Within r²SCAN, KAuIn₃ in I4mm is found to have an E_f of -0.30 eV per atom.